formula; symmetry; method; lowest optical-branch frequency at the BZ center (negative for an imaginary mode) [cm-1]
ZnCu2Ag; P4/mmm; DFT-PBEsol; 117.5
Ta₂Mn₂FeAl; Cmcm, orthorhombic; DFT-PBEsol; 73.68